Simulation summary

According to r2SCAN-D4//ωB97X-D3(BJ), the gas-phase dissociative electron attachment e⁻ + Hf(NEtMe)4 → Hf(NEtMe)3⁻ + NEtMe (remark: not checked against measurements) has a thermochemical onset at 0 K of 3.79 eV.